Calculated properties

rigid-ion Morse (force field) run on orthorhombic Mg2SnO4 (magnesium orthostannate) [Pbam, orthorhombic], (100) slab, 10.4 Å thin film finished: surface energy = 1.73 J/m^2
PET-OMAD-S (machine-learned potential) run on orthorhombic Ga2AlAs3 [Imm2, orthorhombic], (100) slab, 10.0 Å thin film finished: surface energy = 0.69 J/m^2
MACE-MPA-0 (machine-learned potential) run on monoclinic ordered Ge0.5Si0.5O2 [P21/c, monoclinic], (010) slab, 4.4 Å thin film finished: surface energy = 0.88 J/m^2
LDA+U run on monoclinic ordered Hf0.5Ti0.5O2 [C2, monoclinic], (100) slab, 9.7 Å thin film (remark: doubtful: it includes the strain energy of another functional's geometry) finished: surface energy = 1.28 J/m^2
DFT-PBE run on tetragonal InTe (indium(II) telluride) [I4/mcm, tetragonal], (101) slab, 5.4 Å thin film (remark: doubtful: it includes the strain energy of another functional's geometry) finished: surface energy = 0.13 J/m^2
DFT-PBE run on L12 FePd3 [Pm-3m, cubic], (111) slab, 8.8 Å thin film (remark: doubtful: it includes the strain energy of another functional's geometry) finished: surface energy = 1.38 J/m^2
DFT (r2SCAN) run on WMo2 [P-3m1], (10-10) surface, 15.4 Å film (remark: doubtful: it includes the strain energy of another functional's geometry) finished: surface energy = 3.25 J/m^2
PET-OMat-S (machine-learned potential) run on SnSiC2 [I-42d], (110) surface, 8.4 Å film finished: surface energy = 2.23 J/m^2